First-principles data

amorphous form of InGaZnO₄, Zn atom (bonded to 3 O and 1 H; to 5 O without the defect; 1.77 Å from the defect) at an O vacancy holding one H (charge -1; as H on metal; the missing O was bonded to 1 In, 1 Ga and 2 Zn; nearest metals Zn at 1.9 Å, Zn at 2.1 Å, In at 2.7 Å, Ga at 2.7 Å and Zn at 3.1 Å) by DFT-r2SCAN (remark: such values missed their lab check; a learned potential made the glass; metals trap two of the electrons, and in HSE06 such forms are almost never as stable as charge +1) → nuclear quadrupole coupling constant C_Q of ⁶⁷Zn -30.8 MHz, quadrupolar asymmetry 0.37